Compound & Space group & Method & Remark & Density of states N(E) averaged over approximately EF ± 0.2 eV [states/eV per atom] \\
\hline
TiS & P-6m2 & DFT-PBE & doubtful & 0.201 \\